{"formula": "tetragonal Li6S2Se", "sg": "I4/mmm", "xc": "LDA+SOC", "calculated energy gap [eV]": 2.89}
{"formula": "tetragonal Cd4GeS5", "sg": "I4/mmm", "xc": "PET-MAD-S 1.6 (machine-learned potential)", "Voigt–Reuss–Hill shear modulus [GPa]": 36.19, "Hill-averaged Young's modulus [GPa]": 93.83, "elastic tensor component C11 [GPa]": 123.9, "elastic tensor component C12 [GPa]": 55.90, "elastic tensor component C13 [GPa]": 50.34, "elastic tensor component C33 [GPa]": 129.8}
{"formula": "SrLaZn2Si2", "sg": "P-3m1", "xc": "r²SCAN", "lattice parameter a [Å]": 4.235, "c-axis lattice parameter [Å]": 8.954, "mass density [g/cm3]": 4.936, "average distance from each atom to its closest neighbor [Å]": 2.731}
{"formula": "LaNiGa3", "sg": "I4mm", "xc": "vdW-DF2", "density of states within about 0.2 eV of the Fermi energy [states/eV per atom]": 0.539}
{"formula": "cubic AgCaCuLa", "sg": "F-43m", "xc": "HSE12", "density of states within about 0.2 eV of the Fermi energy [states/eV per atom]": 0.547, "avg. Fermi velocity v_F [10⁵ m/s]": 5.983}
{"formula": "rhombohedral LaMg2NbO6", "sg": "R3", "xc": "r²SCAN", "static dielectric constant κ": 19.3}
{"formula": "monoclinic Hg2MgS6Zn3", "sg": "Cm", "xc": "HSE", "minimum first-shell distance around S [Å]": 2.346, "longest S bond length in the first coordination shell [Å]": 2.541}
{"formula": "tetragonal BaCoMnP2", "sg": "I-4m2", "xc": "GGA-PBEsol", "remark": "without LO-TO splitting", "highest-frequency Γ mode without LO–TO splitting [1/cm]": 435}